## N vacancy with 2 H atoms added near the interface between SiO₂ and GaN(11̄00), GaN side of interface 1, d = 0.5 Å
HISS results
remark: one site in one model; shallow levels aren't counted; the passivant doesn't stay bonded at the defect; the defect moves or rebonds away from this site; includes a wider rearrangement of the stack; its depth differs with its charge
stable charge with the Fermi level at the VBM of GaN: 5 e

## near-interface N dangling bond back-bonded to two Si for Si₃N₄ on polar GaN faces, interface 1, GaN (0001) (Ga face)/amorphous Si₃N₄, d = 2.7 Å into the Si₃N₄
r²SCAN results
remark: one site in one model; shallow levels aren't counted; the carrier is trapped on other atoms nearby
stable charge with the Fermi level at the VBM of GaN: 0.00 e
stable charge with the Fermi level at the CBM of GaN: -1 e